{"formula": "HfCp(NMe2)3 adsorbed on hydroxylated monoclinic HfO2(-111), with 2.3 terminal OH and 2.3 bridging OH per nm²", "case": "coverage 0.76 per nm², intact", "xc": "r2SCAN+rVV10", "remark": "not checked against measurements", "adsorption energy E_ads (negative = exothermic) [eV]": -1.42}
{"formula": "transition state of the gas-phase abstraction Ru(cymene)(tmm) + OH → Ru(cyclo[C(CH(CH3)2)CHCHC(CH2)CHCH])(tmm) + H2O", "case": "doublet path; cymene: p-cymene, tmm: trimethylenemethane", "xc": "ωB97X-D3(BJ)", "unsigned imaginary frequency νi [1/cm]": 1525, "length of the additional Ru-O bond between the two reactants [Å]": 2.15, "MBO of the extra Ru–O bond between the two reactants": 0.45, "net Hirshfeld charge on the first reactant moiety [e]": 0.16, "fragment spin population of reactant 1": 0.93}